Computed values

Rh8Zn (I4/mmm) by r2SCAN → average volume of rhodium atoms by Bader partitioning 14.2 Å3, average volume of zinc atoms by Bader partitioning 10.5 Å3
C8H4N2O2 (P2_1/c) by r²SCAN+rVV10 → average volume of carbon atoms by Bader partitioning 8.9 Å3, average volume of hydrogen atoms by Bader partitioning 5.8 Å3, average volume of oxygen atoms by Bader partitioning 13.8 Å3, average volume of nitrogen atoms by Bader partitioning 16.8 Å3